First-principles data

## tetragonal tantalum trialuminide in I4/mmm, No. 139, Al interstitial (Al<sub>i</sub>), (Al-Al)_Al dumbbell interstitial, ~⟨001⟩ orientation, D0₂₂ lattice
PBEsol + dilute-defect thermodynamics with r2SCAN vibrations results
remark: not checked against measurements
log10 c<sub>eq</sub> (per lattice site) at 400 °C, stoichiometric composition: -28.8
log10 of the equilibrium defect concentration per lattice site at 400 °C with 0.2 at.% excess Al: -26.6
log10 of the equilibrium defect concentration per lattice site at 400 °C with 0.2 at.% excess Ta: -30.4

## antiparallel bilayer of HfS2 on ZrS2 with its upper layer shifted 7/12 of the cell's long diagonal from AbC CbA stacking, sites lettered from the bottom, anions in capitals, strained to a common lattice, AbC AcB is at 1/3
r2SCAN+rVV10 results
remark: not checked against measurements
total energy minus that of the AbC AcB-stacked structure: 8.25 meV per unit cell
perpendicular distance between facing atomic planes of neighbouring layers: 3.130 Å
potential step ΔV (upper minus lower vacuum): -4.8 mV

## V_O–2H complex near the interface of a-HfO<sub>2</sub> on a-In<sub>3</sub>GaZn<sub>2</sub>O<sub>8</sub>, 0.1 Å deep in a-HfO<sub>2</sub>, measured from interface 1
hybrid DFT (HSE06) results
remark: one site in one model; the passivant doesn't stay bonded at the defect
total spin moment in charge state +2: 0.00 Bohr magnetons

## Si(100)-(2×1):H, one H per surface dimer atom, reaction Si-H* + Hf(OMe)4 → Si-Hf(OMe)3* + MeOH (ligand exchange on a hydrogen-ended surface), surface supercell of 1.18 nm²
transition-state theory on HSE06-D3(BJ)//r2SCAN+rVV10 results
remark: not checked against measurements; the products lie above the transition state
log10(k/s⁻¹) from the adsorbed state at 100 °C: -1.7
log10(k/s⁻¹) from the adsorbed state at 200 °C: 1.4
log10(k/s⁻¹) from the adsorbed state at 300 °C: 3.4
log10(k/s⁻¹) from the adsorbed state at 400 °C: 4.8

## amorphous HfO<sub>2</sub> bearing 6.7 OH per nm², with adsorbed C<sub>2</sub>H<sub>6</sub>, 0.84 intact molecules per nm²
ωB97M-V//r2SCAN+rVV10 results
remark: not checked against measurements; one small patch, and a learned potential made the glass
energy of adsorption, negative when adsorption is favorable: -0.50 eV

## SiGe:In (F-43m, N_In = 7.3×10²⁰ cm⁻³, 3.12% of Si sites), ordered alloy, periodic dopants in charge state q = 0, undoped lattice parameters from r2SCAN, w/o SOC
HSE06 on r2SCAN geometries results
remark: this method missed its lab check
computed E<sub>g</sub>(doped) − E<sub>g</sub>(undoped), taken between host-like band edges: -0.141 eV

## nitrogen substituting for oxygen in amorphous gallium zinc oxide with Ga:Zn = 2:1, at an O site with original Ga–O bonds of 1.85 and 1.92 Å and Zn–O bonds of 2.20 and 2.24 Å
HISS results
remark: a learned potential made the glass; not checked against measurements, and a related check on crystals missed; a single hole may be bound too weakly; one site in one model; may include the glass's own relaxation
effective correlation energy U: 0.50 eV

## wurtzite AlN with Sr on 12.5% of the cation sites and Ge on 12.5% of the cation sites, stress-free, one quasi-random Al36Sr6Ge6N48 cell
hybrid DFT (HSE06) results
v<sub>L</sub> along c at constant D: 9.07 km s⁻¹

## 3C-silicon carbide, Nb replacing C (Nb<sub>C</sub>)
HSE06 + a hydrogenic model with r2SCAN's band mass results
remark: less sure for a partly filled d or f shell
(+/0) CTL above the VBM: 2.19 eV
(+/0) CTL below the CBM: 0.04 eV

## atomic Al on the Al/Co-terminated CoAl(110) surface, A = 0.91 nm²
rev-vdW-DF2 results
remark: not checked against measurements
integral formation energy per adsorbate at 1.1 nm⁻², Al(s) reference: -0.56 eV
integral formation energy per adsorbate at 4.4 nm⁻², Al(s) reference: -0.57 eV
integral formation energy per adsorbate at 6.6 nm⁻², Al(s) reference: -0.58 eV
integral formation energy per adsorbate at 8.8 nm⁻², Al(s) reference: -0.57 eV
integral formation energy per adsorbate at 11.0 nm⁻², Al(s) reference: -0.55 eV
integral formation energy per adsorbate at 13.2 nm⁻², Al(s) reference: -0.53 eV

## oxidation of the Si-Si linkage in SiH(SiH<sub>3</sub>)<sub>2</sub>-SiH<sub>3</sub> (a molecular model of silicon) in aqueous media with H<sub>2</sub>O<sub>2</sub> as the oxidant, 1 M etchant, +3 explicit H2O, multi-step oxidation
ωB97M-V/SMD//B3LYP-D4 results
remark: this method missed its lab check
activation free energy at 25 °C (largest rise from the reactants or any earlier minimum): 132.2 kJ/mol
log10(k<sub>Eyring</sub>/s⁻¹) per bond at 25 °C with 1 mol/L etchant: -10.4
per-bond log_10(k<sub>TST</sub>/L mol⁻¹ s⁻¹) at 25 °C in the dilute limit: -10.4

## isolated He⁰–B⁰ atom pair, lowest state found, E(AB) − E(A) − E(B)
scalar-relativistic PBE0 results
remark: not checked against measurements
two-body interaction energy at 1.2 Å separation: 2.069 eV
two-body interaction energy at 1.3 Å separation: 1.596 eV
two-body interaction energy at 1.4 Å separation: 1.238 eV
two-body interaction energy at 1.5 Å separation: 0.956 eV
two-body interaction energy at 1.6 Å separation: 0.731 eV
two-body interaction energy at 1.8 Å separation: 0.413 eV